Compound, System, Method, Remark, Result
clean (0001) surface of hexagonal La2O3, "F atom (in F4S; bonded to S; F-S 1.58 Å) of reacted SF6 (split into F4S (on La) and 2 × F (on La)), θ = 0.83 nm⁻²", r2SCAN on r2SCAN+rVV10 geometries, other products may be lower, Bader charge of F (ground state) -0.67 e
bare anatase TiO2(101), "F atom (bonded to 2 Ti of the surface) of reacted NF3 (split into NO (with O from the slab, with no bond to the surface) and 3 × F (on Ti)), coverage 0.86 per nm²", r2SCAN on r2SCAN+rVV10 geometries, other products may be lower, "Bader charge of F (ground state) -0.70 e; Bader charge of F (with the core hole, counting its charge) -0.02 e; adsorbate's gain of Bader electrons with the core hole (which overstates the charge transfer) 0.30"
Si(111)–CH3 (one Si–CH3 bond on each surface Si), "F atom (in CF2; bonded to C; one of 2 alike) of reacted CF2 (turned into C2H3F2 (with CH3 from the slab, on Si)), θ = 0.87 nm⁻²", r2SCAN on r2SCAN+rVV10 geometries, other products may be lower, "Bader charge of F (ground state) -0.68 e; Bader charge of F (with the core hole, counting its charge) 0.03 e; adsorbate's gain of Bader electrons with the core hole (which overstates the charge transfer) 0.46"
bare β-Si3N4(0001), "F atom (in C5HF6O2; bonded to C; one of 6 alike) of reacted hexafluoroacetylacetone (enol) (split into C5HF6O2 (on N and Si) and H (on N)), coverage 0.67 per nm²", r2SCAN on r2SCAN+rVV10 geometries, "the surface is metastable, as it has a lower form; other products may be lower", "Bader charge of F (ground state) -0.66 e; Bader charge of F (with the core hole, counting its charge) 0.07 e; adsorbate's gain of Bader electrons with the core hole (which overstates the charge transfer) 0.20; range of the initial-state F 1s shifts over the like atoms (highest less lowest) 0.27 eV"
clean GaAs(110) slab, "F atom (bonded to B; F-B 1.38 Å; one of 2 alike) of intact adsorbed BF3, θ = 0.74 nm⁻²", r2SCAN on r2SCAN+rVV10 geometries, -, "Bader charge of F (ground state) -0.87 e; Bader charge of F (with the core hole, counting its charge) -0.06 e; adsorbate's gain of Bader electrons with the core hole (which overstates the charge transfer) 0.33"
AlN(0001) with 75% F coverage relative to the top-layer Al sites, "surface F atom (bonded to Al; 0.1 Å below the adsorbate-free surface's top heavy atom; one of 4 alike) beside intact adsorbed PH3, θ = 1.00 nm⁻²", r2SCAN on r2SCAN+rVV10 geometries, the slab has an unscreened polarization field; a bond of the surface opens, "Bader charge of F (ground state) -0.86 e; Bader charge of F (with the core hole, counting its charge) -0.01 e; range of the initial-state F 1s shifts over the like atoms (highest less lowest) 0.58 eV"